DFT (r2SCAN) predicts that AlGaZnO4 (#12) has an E_f of -2.5 eV per atom.
r2SCAN+rVV10 predicts that Ti2BaSe5 (#164) has an E_f of -1.6 eV per atom.
DFT (r2SCAN) predicts that Ti7Ge (Ama2) has an E_f of -0.2 eV per atom.
DFT (r2SCAN) gives Al3SrGe2 (#166) an E_f of -0.4 eV per atom.